First-principles data

Compound	System	Functional	Remark	Result
an O vacancy near the interface of amorphous SiO2 on monolayer MoS2	6.5 Å into the amorphous SiO2 from interface 2, at a site bonded to 2 Si	r2SCAN+rVV10	one site in one model; a metastable level in HSE06; a nearby site is lower; a lower state of another sort isn't counted; includes a wider rearrangement of the stack; not converged with the cell's size; the same calculation in HSE06 missed its lab check	E_t − E_V (+2/+1, ML MoS₂) 0.47 eV
O vacancy in the near-interface region of amorphous HfO₂ on a single MoS₂ layer	6.1 Å into the amorphous HfO2 from interface 2, at a site bonded to 3 Hf	HISS	one site in one model; one charge is only metastable; not converged with the cell's size; a lower structure may be missing; the same calculation in HSE06 missed its lab check	E_t − E_V (+2/+1, ML MoS₂) 3.81 eV; E_t − E_V (+2/0, ML MoS₂) 3.57 eV